First-principles data

Experiment gives Ni (fcc, Fm-3m) an ordered moment of 0.6 μB (for Ni, 0 K, neutron diffraction).
Task: estimate the LDA result for Ni (nickel) (Fm-3m, #225) (spins antiparallel between neighbouring (001) planes).
Answer: largest spin moment on one atom 0.000 μB

Q: What does PBE give for LuNi<sub>2</sub>In<sub>4</sub> (Pnma, #62)?
A: The largest spin moment on one atom is 0.000 μB.

Q: What does PBEsol give for La<sub>2</sub>FeGaO<sub>6</sub> (R-3, #148)?
A: The largest spin moment on one atom is 3.915 μB.

Q: What does LDA give for TaVSe<sub>5</sub> (I4mm, #107) (remark: doubtful)?
A: The largest spin moment on one atom is 0.000 μB.

Task: estimate the LDA result for MnFe<sub>2</sub>Al (I4/mmm, #139) (P = 6 GPa).
Answer: largest spin moment on one atom 1.981 μB

Task: estimate the r2SCAN result for MnFeTi<sub>2</sub>O<sub>6</sub> (R3, #146).
Answer: largest spin moment on one atom 3.996 μB

Q: What does PBE+U give for KTlCoO<sub>2</sub> (C2/c, #15)?
A: The largest spin moment on one atom is 2.610 μB.

Q: What does PBE give for KNiP3O9 (R3)?
A: The largest spin moment on one atom is 1.654 μB.

Task: estimate the PBEsol result for RuCoNi<sub>2</sub>Al<sub>5</sub> (Pmm2, #25) (P = 8 GPa) (remark: doubtful).
Answer: largest spin moment on one atom 0.759 μB

Q: What does PBE+U give for LiCr<sub>3</sub>Ag<sub>4</sub>O<sub>8</sub> (R-3m, #166)?
A: The largest spin moment on one atom is 2.980 μB.

Q: What does r²SCAN+rVV10 give for Bi<sub>2</sub>FeAlO<sub>6</sub> (Pmm2, #25) (+2% biaxial strain parallel to (001), zero out-of-plane strain) (remark: not the ground state)?
A: The largest spin moment on one atom is 4.054 μB.

Experimentally, CaMnO3 (orthorhombic perovskite, Pnma) has an ordered moment of 2.75 μB (for Mn).
Q: What does LDA+U give for CaMnO<sub>3</sub> (calcium manganese oxide) (Pm-3m, #221)?
A: The largest spin moment on one atom is 2.875 μB.